beta-Si$_{3}$N$_{4}$ (P6$_{3}$/m), pair made of a nitrogen vacancy and the hydrogen interstitial, charge -1, spin 1/2, on the N site with 3 Si at a mean 1.74 Å, about C1 symmetry, nucleus: N with 3 Si at 1.73 to 1.77 Å, 1.77 Å from the atom with the most spin by DD-PBE0 on HSE06 geometries (remark: this charge is never the stable one) => isotropic ¹⁴N hyperfine coupling a 36.2 MHz, axial ¹⁴N hyperfine coupling b (A∥ = a + 2b) 2.55 MHz, quadrupole coupling eQVzz/h of ¹⁴N -2.22 MHz, net spin on the atom (in its Voronoi cell) 0.065 electrons
Si$_{2}$N$_{2}$O (Cmc2$_{1}$), copper replacing silicon, charge -2, spin 1/2, about C1 symmetry, nucleus: N with 2 Si at 1.64 Å and 1 Cu at 2.02 Å, 2.02 Å from the atom with the most spin by DD-PBE0 on HSE06 geometries => isotropic ¹⁴N hyperfine coupling a 5.74 MHz, axial ¹⁴N hyperfine coupling b (A∥ = a + 2b) 1.43 MHz, quadrupole coupling eQVzz/h of ¹⁴N -1.33 MHz, net spin on the atom (in its Voronoi cell) 0.018 electrons
2H-AlN, pair made of the hydrogen interstitial and the hydrogen interstitial, charge -1, spin 1/2, about C3v symmetry, nucleus: N with 4 Al at 1.84 to 1.92 Å, 2.14 Å from the atom with the most spin, mean of 3 alike by DD-PBE0 on HSE06 geometries (remark: this charge is never the stable one) => isotropic ¹⁴N hyperfine coupling a 19.3 MHz, axial ¹⁴N hyperfine coupling b (A∥ = a + 2b) 4.67 MHz, quadrupole coupling eQVzz/h of ¹⁴N -0.53 MHz, net spin on the atom (in its Voronoi cell) 0.085 electrons
HfO$_{2}$ (Pca2$_{1}$), nitrogen replacing oxygen, charge +2, spin 1/2, on the O site with 3 Hf at a mean 2.10 Å, about C1 symmetry, nucleus: N with 1 O at 1.39 Å and 2 Hf at 2.10 to 2.20 Å, part of the defect and with the most spin by HSE06 (remark: the electron may be partly the host's own) => isotropic ¹⁴N hyperfine coupling a 29.5 MHz, axial ¹⁴N hyperfine coupling b (A∥ = a + 2b) 39.4 MHz, quadrupole coupling eQVzz/h of ¹⁴N -7.12 MHz, field-gradient asymmetry η 0.51, net spin on the atom (in its Voronoi cell) 0.761 electrons, net s spin on the atom (in its PAW sphere) 0.020 electrons
α-quartz SiO2 (P3221), N on O's site, charge +1, spin 1, about C1 symmetry, nucleus: N with 2 Si at 1.80 to 1.81 Å, part of the defect and with the most spin by DD-PBE0 on HSE06 geometries (remark: HSE06, which gave the structure, may spread the hole too far) => isotropic ¹⁴N hyperfine coupling a 32.6 MHz, axial ¹⁴N hyperfine coupling b (A∥ = a + 2b) -22.5 MHz, quadrupole coupling eQVzz/h of ¹⁴N -4.76 MHz, net spin on the atom (in its Voronoi cell) 1.825 electrons
4H-SiC (P6$_{3}$mc), pair made of arsenic replacing silicon and the nitrogen interstitial, 4H polytype, charge +1, spin 1/2, on the quasi-cubic site of Si, about C1 symmetry, nucleus: N with 1 C at 1.35 Å and 2 Si at 1.70 to 1.72 Å, part of the defect, 1.35 Å from the atom with the most spin by PBEsol on HSE06 geometries => isotropic ¹⁴N hyperfine coupling a -2.27 MHz, axial ¹⁴N hyperfine coupling b (A∥ = a + 2b) 5.01 MHz, quadrupole coupling eQVzz/h of ¹⁴N -3.13 MHz, net spin on the atom (in its Voronoi cell) 0.085 electrons
ordered Hf$_{0.5}$Zr$_{0.5}$O$_{2}$ (Pc), nitrogen interstitial, polar orthorhombic phase, Hf and Zr in alternate (001) planes, charge 0, spin 1/2, about C1 symmetry, nucleus: N with 1 O at 1.34 Å, 1 Hf at 2.11 Å and 2 Zr at 2.12 to 2.89 Å, part of the defect and with the most spin by r2SCAN on HSE06 geometries (remark: in a test radical the isotropic part was over 25% off the all-electron value) => isotropic ¹⁴N hyperfine coupling a 46.3 MHz, axial ¹⁴N hyperfine coupling b (A∥ = a + 2b) 37.6 MHz
alpha-GaN, sodium replacing gallium, charge -1, spin 1/2, about Cs symmetry, nucleus: N with 3 Ga at 1.94 to 1.95 Å and 1 Na at 2.26 Å, with the most spin by PBEsol on HSE06 geometries => isotropic ¹⁴N hyperfine coupling a 14.0 MHz, axial ¹⁴N hyperfine coupling b (A∥ = a + 2b) 23.0 MHz, quadrupole coupling eQVzz/h of ¹⁴N 1.38 MHz, net spin on the atom (in its Voronoi cell) 0.496 electrons
InGaZnO4 (P2/m), N on O's site, Ga and Zn ordered in rows, charge +1, spin 1, on the O site with 2 Ga and 2 Zn at a mean 1.99 Å, about Cs symmetry, nucleus: N with 1 Ga at 1.95 Å and 2 Zn at 2.04 to 2.05 Å, part of the defect and with the most spin by PBEsol on HSE06 geometries (remark: this charge is never the stable one) => isotropic ¹⁴N hyperfine coupling a 15.7 MHz, axial ¹⁴N hyperfine coupling b (A∥ = a + 2b) -14.9 MHz, quadrupole coupling eQVzz/h of ¹⁴N -3.72 MHz, net spin on the atom (in its Voronoi cell) 1.248 electrons
HfSiO$_{4}$ (I4$_{1}$/amd), pair made of nitrogen replacing oxygen and an oxygen vacancy, charge 0, spin 1/2, about Cs symmetry, nucleus: N with 1 Si at 1.63 Å and 2 Hf at 2.11 Å, part of the defect, 1.63 Å from the atom with the most spin by r2SCAN on HSE06 geometries (remark: this charge is never the stable one; in a test radical the isotropic part was over 25% off the all-electron value) => isotropic ¹⁴N hyperfine coupling a 19.6 MHz, axial ¹⁴N hyperfine coupling b (A∥ = a + 2b) 6.70 MHz
monoclinic ZrO2 (P21/c), N on O's site next to interstitial H, charge -1, spin 1/2, on the O site with 3 Zr at a mean 2.09 Å, about C1 symmetry, nucleus: N with 1 H at 1.03 Å and 3 Zr at 2.11 to 2.20 Å, part of the defect, 2.17 Å from the atom with the most spin by DD-PBE0 on HSE06 geometries (remark: this charge is never the stable one) => isotropic ¹⁴N hyperfine coupling a -0.67 MHz, axial ¹⁴N hyperfine coupling b (A∥ = a + 2b) -0.10 MHz, quadrupole coupling eQVzz/h of ¹⁴N 2.67 MHz, net spin on the atom (in its Voronoi cell) 0.004 electrons
BN (F-43m), interstitial B, charge +2, spin 1/2, about C3v symmetry, nucleus: N with 4 B at 1.50 to 1.59 Å, 2.49 Å from the atom with the most spin, mean of 3 alike by DD-PBE0 on HSE06 geometries (remark: this charge is never the stable one) => isotropic ¹⁴N hyperfine coupling a 9.43 MHz, axial ¹⁴N hyperfine coupling b (A∥ = a + 2b) 1.33 MHz, quadrupole coupling eQVzz/h of ¹⁴N 0.46 MHz, net spin on the atom (in its Voronoi cell) 0.023 electrons
corundum (Al$_{2}$O$_{3}$), pair made of carbon replacing oxygen and nitrogen replacing oxygen, charge +1, spin 1, about C1 symmetry, nucleus: N with 1 C at 1.37 Å and 3 Al at 1.90 to 2.05 Å, part of the defect, 1.37 Å from the atom with the most spin by PBEsol on HSE06 geometries (remark: the ground state is unsure) => isotropic ¹⁴N hyperfine coupling a 0.46 MHz, axial ¹⁴N hyperfine coupling b (A∥ = a + 2b) 4.98 MHz, quadrupole coupling eQVzz/h of ¹⁴N 1.64 MHz, net spin on the atom (in its Voronoi cell) 0.369 electrons
β-Ga$_{2}$O$_{3}$, pair made of nitrogen replacing oxygen and nitrogen replacing oxygen, charge -1, spin 1/2, on the O site with 3 Ga at a mean 1.87 Å and the O site with 3 Ga at a mean 1.87 Å, about C2h symmetry, nucleus: N with 3 Ga at 1.85 to 1.90 Å, part of the defect and with the most spin, mean of 2 alike by PBEsol on HSE06 geometries (remark: this charge is never the stable one) => isotropic ¹⁴N hyperfine coupling a 41.8 MHz, axial ¹⁴N hyperfine coupling b (A∥ = a + 2b) 22.3 MHz, quadrupole coupling eQVzz/h of ¹⁴N 0.55 MHz, net spin on the atom (in its Voronoi cell) 0.457 electrons